compound, symmetry, theory, imaginary part of the interband dielectric function at 3 eV, imaginary part of the interband dielectric function at 5 eV
Pd5Ga2Ge, Pbam, r²SCAN, 9.6, 7.9